Computed values

| compound | symmetry | method | RPA atomization energy per atom [eV atom⁻¹] |
|---|---|---|---|
| MgCuIn | P-62m | the RPA on formation and cohesion (on PBEsol's orbitals) | 2.43 |